Simulation summary

crystal  space group  case  method  remark  total magnetic moment per atom [Bohr magnetons per atom]
NiO  Fm-3m  (001) surface, 8.4 Å film  revPBE  not the ground state; doubtful  0.9
IrCo2Ag  Pmmm  (110) surface, 6.4 Å film  DFT (PBEsol)  -  1.1
Be6MnFeCo2Zn6  I-42m  -  vdW-DF-cx  -  0.2
bcc Fe  -  (001)-oriented surface, 9.9 Å film  PBE+rVV10L  -  2.6
Ni3Fe  Pmmn  (100)-oriented surface, 6.0 Å film  r2SCAN meta-GGA  -  1.3
Ni2H  R-3m  -  DFT-LDA  -  0.1
Mn2STe  R3m  (11-20) surface, 8.3 Å film  DFT (PBE)  -  2.5
ThCr2Si2-type BaCo2As2  I4/mmm  (101)-oriented surface, 7.6 Å film  DFT-LDA  -  0.0